Calculated properties

GGA-PBEsol run on tetragonal AsGa4P2Sb (I-4) finished: elastic constant C13 = 50.74 GPa, elastic constant C33 = 110.8 GPa, elastic constant C44 = 56.09 GPa, Poisson's ratio (Hill average) = 0.243, Vickers hardness (empirical estimate) = 6.640 GPa, longitudinal speed of sound in a polycrystal = 5.124 km/s
HSE06 hybrid DFT run on trigonal O9Sr3Ti2Zr (P-3m1) finished: elastic constant C13 = 112.4 GPa, elastic constant C33 = 310.6 GPa, elastic constant C44 = 118.1 GPa, Poisson's ratio (Hill average) = 0.246, longitudinal speed of sound in a polycrystal = 7.944 km/s, transverse speed of sound in a polycrystal = 4.613 km/s
HISS run on tetragonal Cu2RuV (P4/mmm) finished: elastic constant C13 = 136.8 GPa, elastic constant C33 = 288.5 GPa, elastic constant C44 = 108.6 GPa, Poisson's ratio (Hill average) = 0.354
N12 run on tetragonal CuPd2Pt (P4/mmm) finished: elastic constant C13 = 165.8 GPa, elastic constant C33 = 214.9 GPa, elastic constant C44 = 85.86 GPa, Poisson's ratio (Hill average) = 0.360, longitudinal speed of sound in a polycrystal = 4.380 km/s, transverse speed of sound in a polycrystal = 2.049 km/s